| Compound | Symmetry | Case | Theory | Remark | Result |
|---|---|---|---|---|---|
| Al$_{3}$Sc (1 1 2) surface | - | L12 structure, unreconstructed, vicinal to (111), lowest-energy edge termination in PBEsol at midway chemical potentials, whose least coordinated atom is Sc with 7 neighbours, with 0.33 more Sc atoms per period than the crystal and its terraces would have | GGA-PBEsol | not checked against measurements | surface energy (chemical potentials midway between the pure elements' limits) 1.55 J/m^2 |
| isolated Mo adatom on the single-layer Cu0.75Mo0.25/Cu(100) surface alloy | - | - | transition-state theory on r2SCAN+rVV10 with PBEsol's prefactor | not checked against measurements; the added element's arrangement is assumed | site-to-site jump frequency per path along the easiest direction at 25 °C 1.9e-06 s⁻¹; site-to-site jump frequency per path along the easiest direction at 100 °C 0.010 s⁻¹; site-to-site jump frequency per path along the easiest direction at 250 °C 180 s⁻¹; site-to-site jump frequency per path along the easiest direction at 400 °C 40000 s⁻¹ |
| CH$_{3}$C(CH$_{2}$)NCCH$_{3}$(ads) on CoSi$_{2}$(111) with Si termination | - | - | RPBE//rev-vdW-DF2 | the same calculation in rev-vdW-DF2 missed its lab check | formation energy relative to CH$_{4}$(g), NH$_{3}$(g) and H$_{2}$(g) 6.41 eV |
| amorphous Ga$_{2}$O$_{3}$ (a-Ga$_{2}$O$_{3}$) | - | Ga atom (bonded to 4 O; to 5 O without the defect; 3.82 Å from the defect) at an O vacancy (charge +2; the missing O was bonded to 3 Ga; nearest metals Ga at 2.4 Å, Ga at 2.4 Å, Ga at 3.0 Å, Ga at 3.2 Å and Ga at 3.5 Å) | HSE06 on r2SCAN geometries | such values missed their lab check; a learned potential made the glass; includes a lasting rearrangement of the glass | ⁷¹Ga quadrupolar coupling constant C_Q 18.8 MHz |
| 4H-SiC | P63mc | W on Si's site, 4H polytype, quasi-cubic (k) Si site, charge +2 | GGA-PBEsol | from a small supercell, whose images affect the defect strongly | on-site force constant of W along the softest direction 33.2 eV/Å²; on-site IFC of W (intermediate axis) 39.5 eV/Å²; largest eigenvalue of the on-site force-constant matrix of W 39.6 eV/Å² |
| gas-phase reaction SiOBr$_{2}$⁻ → SiBr$_{2}$ + O⁻ | - | - | ωB97M-V//ωB97X-D3(BJ) | not checked against measurements | dissociation energy at 0 K 5.83 eV |
| HfO2 | - | recoiling O atom, monoclinic baddeleyite structure, axes a < b < c, β = 99°, bonded to 3 Hf, 192-atom cell at 0 K, kicked along [0.79 -1 0.68], 33° from pointing at a bonded neighbour, on a line that passes 1.0 Å from the O atom 2.6 Å ahead, one trajectory after a recoil of 29.7 eV | r2SCAN molecular dynamics | - | instantaneous KE of the primary recoil (t = 28.05 fs) 5.53 eV; instantaneous KE of the primary recoil (t = 41.64 fs) 3.48 eV; instantaneous KE of the primary recoil (t = 62.87 fs) 0.16 eV; instantaneous KE of the primary recoil (t = 93.45 fs) 2.71 eV; instantaneous KE of the primary recoil (t = 139.97 fs) 0.64 eV; instantaneous KE of the primary recoil (t = 209.62 fs) 0.07 eV |
| dissociative electron attachment to gas-phase TaFCl$_{4}$ yielding TaFCl$_{3}$⁻ + Cl | - | - | r2SCAN-D4//ωB97X-D3(BJ) | not checked against measurements | 0 K thermochemical limit for the reaction 2.22 eV |
| clean GaN(10$\bar{1}$0) surface | - | etch step (*N)2(*NCl)GaCl → the surface without it + GaCl(g) (GaCl leaving; once the site has reacted with 1 Cl2), computational cell spanning 0.99 nm² in the surface plane | rev-vdW-DF2//r2SCAN+rVV10 | not checked against measurements; a spin crossing wasn't calculated; it's only for a move to another site; the product is barely a minimum; the saddle may be that of another motion | reverse barrier from the adsorbed products 0.02 eV |
| 2×1-reconstructed Si(100) with both atoms of each dimer terminated by one H apiece | - | reaction HfCp2Me2 → Hf(C5H5)2Me* + Me* (opening one of the surface's Si-Si bonds; HfCp2Me2 = bis(cyclopentadienyl)dimethylhafnium), cell footprint 1.18 nm² | optB88-vdW//r2SCAN+rVV10 | not checked against measurements | reaction energy from the separated reactants to the adsorbed products -0.66 eV |
| pair of neutral Li and Mo atoms in vacuum | - | lowest-energy electronic solution found, vs. two non-interacting atoms | scalar-relativistic PBE0 | not checked against measurements | interatomic potential at 0.35 Å 790.8 eV; interatomic potential at 0.4 Å 563.7 eV; interatomic potential at 0.45 Å 408.4 eV; interatomic potential at 0.5 Å 301.5 eV; interatomic potential at 0.6 Å 173.3 eV; interatomic potential at 0.7 Å 105.8 eV |
| reaction Cu(C2H5)* → Cu* + C2H5* on Al-terminated θ-CuAl2(001) | - | - | harmonic transition-state theory on RPBE//rev-vdW-DF2 | the surface itself rearranges | lg(k$_{rev}$/s⁻¹) at 300 °C, site-normalised, unit coverages 8.8 |
| Td-TaIrTe$_{4}$ | - | structure optimized with r2SCAN, axes chosen so that c > b > a | r²SCAN | without dispersion, so weakly bound layers or chains may lie too far apart; its Fermi surface is small, so slight doping could change this greatly | ballistic-limit conductance per cross-sectional area, current crossing the (001) plane 0.0109 ×10¹⁵ S/m²; ballistic-limit conductance per cross-sectional area, current crossing the (100) plane 0.0631 ×10¹⁵ S/m²; ballistic-limit conductance per cross-sectional area, current crossing the (010) plane 0.00955 ×10¹⁵ S/m²; ballistic-limit conductance per cross-sectional area, current crossing the (110) plane 0.0605 ×10¹⁵ S/m²; ballistic-limit conductance per cross-sectional area, current crossing the (101) plane 0.0611 ×10¹⁵ S/m²; ballistic-limit conductance per cross-sectional area, current crossing the (011) plane 0.0102 ×10¹⁵ S/m² |
| one gold atom on an unsupported, defect-free monolayer of 1T-SnS$_{2}$ | - | relaxed adsorbed position, 48 atoms per periodic cell of the sheet | r2SCAN+rVV10 | the spin state depends on the k-mesh | absolute HOMO level on the vacuum scale, atom side -5.46 eV; LUMO energy relative to the vacuum level on the atom's side -5.25 eV |
| InGaZnO4 | P2/m | Ga on Zn's site next to a vacancy of Zn, Ga and Zn ordered in rows, charge 0, spin 1/2, about Cs symmetry, nucleus: Ga with 5 O at 1.88 to 2.05 Å, part of the defect, 4.85 Å from the atom with the most spin | PBEsol on HSE06 geometries | this charge is never the stable one | ⁶⁹Ga quadrupolar coupling constant C$_{Q}$ -8.80 MHz; N↑ − N↓ in the atom's Voronoi cell 0.000 electrons |
| (100) surface of HfF$_{4}$ | - | reaction Hf* + 4 F* + 3 SiBr4(g) → Hf vacancy + HfFBr3(g) + 3 SiFBr3(g) at a top Hf atom (originally bonded to 6 F), simulation cell with a 1.52 nm² cross-section parallel to the surface | HSE06-D3(BJ)//r2SCAN+rVV10 | r2SCAN+rVV10 missed its lab check on which materials etch | overall reaction energy per removed atom 2.33 eV |
| monoclinic P21/c ZrO$_{2}$ co-doped with Ga (6.25%) and Nb (6.25%) on the cation sublattice | - | stress-free, Zr$_{28}$Ga$_{2}$Nb$_{2}$O$_{64}$ SQS supercell, one configuration | r2SCAN+rVV10 | - | effective coordination number of O 3.3; mean interatomic distance from O to its bonded neighbors 2.122 angstrom |
| Pca2₁ HfO$_{2}$ with 25% Zr on the cation sites | - | stress-free, Hf$_{24}$Zr$_{8}$O$_{64}$ SQS supercell, one configuration | HSE | - | cell parameter a 5.250 angstrom; b-axis lattice constant 5.040 angstrom; c-axis lattice constant 5.067 angstrom |
| bond scission of adsorbed HCOOH that gives HCOO* and H* on cobalt (0001) | - | - | r2SCAN+rVV10//rev-vdW-DF2 | the same calculation in rev-vdW-DF2 missed its lab check | activation energy from the adsorbed reactant 0.41 eV; E$_{TS}$ relative to the gas-phase reactant -0.38 eV |
| SiH$_{2}$Cl$_{2}$ on 1L h-BN, free-standing | - | non-dissociative adsorption, θ = 0.74 nm⁻² | ωB97M-V//r2SCAN+rVV10 | not checked against measurements | ΔE$_{ads}$ (negative means binding) -0.37 eV |
| cubic InP | F$\bar{4}$3m | [100] tensile test under a steady hydrostatic tensile preload of 2 GPa, otherwise free to deform, stress and strain zeroed after preloading | RPBE | - | true stress in tension at 1% strain 0.54 GPa; true stress in tension at 2.5% strain 1.38 GPa; true stress in tension at 5% strain 2.82 GPa; true stress in tension at 7.5% strain 4.30 GPa; true stress in tension at 10% strain 5.78 GPa; true stress in tension at 12.5% strain 7.22 GPa |
| the gas-phase reaction SnCl(NMe2)3 → Sn(NMe2)3 + Cl | - | - | PBE0-D3(BJ) | - | bond strength as the dissociation enthalpy at T = 298 K 361.6 kJ mol⁻¹; entropy of reaction at 298 K and 1 bar 136 J/(mol K) |
| a-Al$_{2}$O$_{3}$ with a surface OH coverage of 7.2 per nm² | - | isopropoxodimethylaluminium adsorbed on a full inhibitor layer of acetic acid (bound by AcOH + OH* → C2H3O2* + H2O; 5.4 per nm²), cell footprint 1.11 nm² | optB88-vdW//r2SCAN+rVV10 | not checked against measurements; one patch of a glass that a learned potential made; the reference layer relaxed to a lower form; the slab has a lower form | E$_{ads}$ of the molecule (negative = bound) -1.52 eV |
| tetragonal IrO$_{2}$ | P4$_{2}$/mnm | F bound to the O vacancy | RPBE on rescaled r2SCAN geometries | not checked against measurements | log₁₀(N$_{vac}$/N$_{host}$) for a trapped F fraction of 0.5 at T = 100 °C -68.2; log₁₀(N$_{vac}$/N$_{host}$) for a trapped F fraction of 0.5 at T = 400 °C -37.8; log₁₀(N$_{vac}$/N$_{host}$) for a trapped F fraction of 0.5 at T = 800 °C -23.8 |
| amorphous In-Ga-Zn oxide (In:Ga:Zn = 10:1:1) | - | random atom, defect-free | HSE06 ΔSCF on r2SCAN geometries | not checked against measurements; a learned potential made the glass | Ga 2p ⟨ΔE$_{b}$⟩ over 8 sites (zero at the mean Ga binding energy of the film without defects) 0.10 eV; Ga 2p core-level binding energy shift relative to the Ga average in the defect-free film (minimum over 8 sites) -0.08 eV; highest Ga 2p core-level shift among 8 sites, relative to the mean Ga 2p binding energy of the defect-free film 0.46 eV; 1σ width of the Ga 2p core-level shift (CLS) distribution for 8 sites 0.19 eV; ΔE$_{B}$(Ga 2p) relative to the Ga average in the defect-free film (mean of the 4 sites coordinated to 4 O) 0.20 eV; ΔE$_{B}$(Ga 2p) relative to the Ga average in the defect-free film (mean of the 4 sites coordinated to 5 O) 0.00 eV |
| monoclinic HfZrO$_{4}$ | Pc | Ga$_{\mathrm{Hf}}$, net spin moment: 1 μB for charge -2, 0 μB for charge -3 | DD-r2SCAN | one charge is never the lowest (negative U); the same atoms are lower as another defect; a lower electronic state was found; the host also self-traps holes; such values missed their lab check | spectral width of the emission at T = 0 K (h⁺ capture, initial q = -3) 0.55 eV |
| Cu$_{2}$O(100) with 5.6 bridging OH/nm² (model of native copper oxide) | - | trichloro(cyclopentadienyl)hafnium adsorbed, surface cell area 1.43 nm², p = 10 Pa | transition-state theory on HSE06-D3(BJ)//r2SCAN+rVV10 | not checked against measurements; includes a rearrangement of the surface | log10(θ) at adsorption-desorption equilibrium for the intact molecule, 250 °C, reactions ignored -0.3 |
| cubic RhAl | Pm$\bar{3}$m | B bound to the Al vacancy, B neighbouring 4 Rh and 1 Al, vacancy creation included, B dissolved from rhombohedral α-B, Al removed to its elemental phase | PBEsol on rescaled r2SCAN geometries | not checked against measurements | solution energy without ZPE correction 3.01 eV |
| 2H-WSe$_{2}$ | P6$_{3}$/mmc | Be$_{\mathrm{W}}$ | HSE | a lower state may be missing | minimum stable charge state -2 e |
| wurtzite GaN with Ca on 6.25% of the cation sites and compensating vacancies on 2.08% of the N sites | - | stress-free, one quasi-random Ga45Ca3N47 cell | r²SCAN | not checked against measurements | cell parameter a 3.223 angstrom; c-axis lattice constant 5.220 angstrom |
| one Na atom inserted into a silicon-rich a-SiN:H network containing 13% hydrogen | - | net charge +1, mean of the cells | r²SCAN | the glass is a bond-switching model | transition-state total magnetic moment for migration 0 Bohr magnetons; d$_{NN}$(Na) at the migration transition state 1.97 angstrom; strain energy of the glass at the transition state of migration 0.98 eV |
| amorphous indium zinc oxide (In:Zn = 1:2 in atomic ratio) with interstitial hydrogen | - | averaged over samples, Fermi level at E$_{C}$, chemical potential from ½H$_{2}$ | HSE06 (relaxed in HSE06) | a learned potential made the glass; the activation energy is too high, to judge by measurements | ΔE$_{f}$(min) + ΔE$_{m}$(long-range) for charge state +1 0.07 eV |